Simulation summary

Q: What does HSE06 give for trigonal AlSiP (No. 156)?
A: The calculated smallest direct gap is 2.709 eV.

Q: What does evGW@r2SCAN give for Te2Se (R3m) (+2.4% biaxial strain in the (0001) plane)?
A: The calculated smallest direct gap is 0.809 eV.

Task: estimate the r2SCAN0+SOC result for tetragonal AgInAt4 (No. 82) (-0.8% biaxial strain parallel to (001)).
Answer: calculated smallest direct gap 2.044 eV

Task: estimate the HISS result for Mg3ZnSe4 (I-42m).
Answer: calculated smallest direct gap 3.766 eV and hole effective mass m_h* harmonically averaged over directions 0.479 m₀

In the lab, CuAlTe2 (I-42d) shows a band gap of 2.06 eV.
Q: What does r2SCAN+D3(BJ) give for monoclinic CuAlTe2 (No. 6)?
A: The calculated smallest direct gap is 1.135 eV.

Q: What does LDA give for wurtzite SiGe (P63mc)?
A: The calculated smallest direct gap is 0.409 eV.

Task: estimate the rMS-RPBEl result for beta-Ge3N4 (P63/m) (-1% biaxial strain in the (10-10) plane).
Answer: calculated smallest direct gap 2.515 eV

Task: estimate the optPBE-vdW result for zinc-blende BeS ((111) biaxial strain, ε_∥ = -1.5%, ε_⊥ = 0).
Answer: calculated smallest direct gap 5.553 eV